* orthorhombic CsAg₂VSeS₃ [Ama2]: r2SCAN+rVV10 total magnetic moment per atom 0.00 μ_B/atom
* trigonal Cs₃NaW₂S₈ [P-3m1]: HSE06+D3 total magnetic moment per atom 0.00 μ_B/atom
* Fe2Rh3Pd [P4/mmm]: DFT (r2SCAN) total magnetic moment per atom 0.00 μ_B/atom
* O3-NaScO₂: DFT (r2SCAN) total magnetic moment per atom 0.00 μ_B/atom
* orthorhombic LiBaCuS₂ [Fddd]: DFT (r2SCAN) total magnetic moment per atom 0.00 μ_B/atom
* orthorhombic NiGe [Pnma]: DFT (r2SCAN) total magnetic moment per atom 0.00 μ_B/atom
* pyrochlore Nd₂Hf₂O₇: DFT (r2SCAN) (remark: 4f moments left out) total magnetic moment per atom 0.00 μ_B/atom
* calcium-ferrite-type CaCr₂O₄: DFT (r2SCAN) total magnetic moment per atom 0.00 μ_B/atom
* monoclinic Ba₆SnO₂ [C2/m]: r2SCAN+rVV10 (remark: the magnetic order is undecided) total magnetic moment per atom 0.19 μ_B/atom
* SiC [P42/mnm]: DFT (r2SCAN) total magnetic moment per atom 0.00 μ_B/atom
* trigonal PbBi₂Te₇ [P-3m1]: r2SCAN+rVV10 total magnetic moment per atom 0.00 μ_B/atom
* orthorhombic La₅Th₃Ge₆ [Amm2]: DFT (r2SCAN) total magnetic moment per atom 0.00 μ_B/atom
* rhombohedral RbAcS₂ [R-3m]: r2SCAN+rVV10 total magnetic moment per atom 0.00 μ_B/atom
* monoclinic Sr₂AgTcO₆ [P2₁/c]: DFT (r2SCAN) total magnetic moment per atom 0.00 μ_B/atom
* AlSiCN [P3m1]: r2SCAN+rVV10 total magnetic moment per atom 0.00 μ_B/atom
* orthorhombic Ti₃InGa₂ [Pmma]: DFT (r2SCAN) total magnetic moment per atom 0.00 μ_B/atom
* CuVO3 [C2/c]: r2SCAN+U total magnetic moment per atom 0.00 μ_B/atom
* trigonal SrMg₂B₃₀C₆N₂₄ [P-3]: DFT (r2SCAN) total magnetic moment per atom 0.00 μ_B/atom
* CoNi2Si6 [P-3m1]: DFT (r2SCAN) total magnetic moment per atom 0.00 μ_B/atom
* double perovskite Sr₂YRuO₆: DFT (r2SCAN) total magnetic moment per atom 0.00 μ_B/atom
* trigonal Ir₂Pt₂Cu [P-3m1]: DFT (LDA) total magnetic moment per atom 0.00 μ_B/atom
* monoclinic CsKAgNbS₄ [C2/c]: r2SCAN+rVV10 total magnetic moment per atom 0.00 μ_B/atom
* CuZnGaSi3S3 [C2/m]: r2SCAN+rVV10 total magnetic moment per atom 0.00 μ_B/atom
* monoclinic Se₈S [C2]: r2SCAN+rVV10 total magnetic moment per atom 0.00 μ_B/atom